Calculated properties

At the DFT (PBEsol) level, orthorhombic Ti<sub>2</sub>HfC (Cmmm) shows a reflectance at 589 nm of 52.59 %, a refractive index at 589 nm of 2.659, an extinction coefficient at 589 nm of 3.007, a refractive index at 193 nm of 1.443 and an extinction coefficient at 193 nm of 2.024. At the HLE16 level, monoclinic Sc<sub>2</sub>GeS<sub>4</sub> (C2/m) shows a hole mass (harmonic mean over directions) of 0.775 m_e. At the BEEF-vdW level, tetragonal Pt<sub>2</sub>MnTa (I4/mmm) shows a density of states within about 0.2 eV of the Fermi level of 0.592 states/eV per atom, a mean Fermi velocity of 4.665 10⁵ m/s, a spin polarisation near the Fermi level of -36.60 % and a largest spin moment on one atom of 3.059 μB. At the RS-DDH level, MoCl6 (P-31m) (at 2 GPa) shows a calculated band gap of 1.80 eV.